When ThAg2In [Fm-3m] is calculated with r2SCAN, the magnetic moment is 0.00 Bohr magnetons per atom.
We ran r2SCANh on Ba3Mg4Ge4 [Immm] and found that its magnetic moment is 0.00 Bohr magnetons per atom.